bare W(110), reaction [C2H5S]* + HfCl4 → Cl* + [C2H5S]HfCl3* at a full inhibitor layer of diethyl sulfide (bound by Et2S → C2H5S* + C2H5*; 2.7 per nm²), 1.48 nm² cell by r²SCAN+rVV10 (remark: an unconfirmed saddle) => TS bond length of the reacting Hf–S pair 2.58 Å, TS bond length of the reacting Hf–Cl pair 3.04 Å, TS bond length of the reacting Cl–W pair 2.45 Å